Simulation summary

crystal  case  functional  remark  on-site magnetic moment of Mo in the +1 charge state, integrated over the PAW sphere [μB]
cubic ZnS  Mo interstitial  r2SCAN  the spin is unsure; a lower state may be missing  0.80